DFT results

compound; space group; system; theory; remark; mean phonon-defect scattering rate τ⁻¹ at 0.5 THz from the force-constant perturbation VK alone [ns⁻¹]; mean phonon-defect scattering rate τ⁻¹ at 1 THz from the force-constant perturbation VK alone [ns⁻¹]; mean phonon-defect scattering rate τ⁻¹ at 1.5 THz from the force-constant perturbation VK alone [ns⁻¹]; mean phonon-defect scattering rate τ⁻¹ at 2 THz from the force-constant perturbation VK alone [ns⁻¹]; mean phonon-defect scattering rate τ⁻¹ at 3 THz from the force-constant perturbation VK alone [ns⁻¹]
zinc-blende ZnSe; F4̄3m; substitutional Ga impurity at the Zn site (GaZn), +1 charge state, 1 × 10²⁰ defects per cm³, excluding phonon scattering by free carriers; r2SCAN + T-matrix and Boltzmann transport; "this method missed its lab check on dopants that give free carriers; the defect's scattering is probably a little low"; 0.0078; 0.13; 1.3; 13; 26
AlSb; F-43m; C on Al's site, charge -1, no free-carrier scattering, 1e20 defects/cm³; r2SCAN + T-matrix and Boltzmann transport; "this method missed its lab check on dopants that give free carriers; the defect's scattering is probably a little low"; 0.089; 1.8; 16; 26; 18